Calculated properties

SiH2 on clean W(110), 0.88 intact molecules per nm² by vdW-DF2 (remark: at best metastable, as a reacted form is lower in r2SCAN+rVV10) → shortest adsorbate–surface Si–W distance 2.51 Å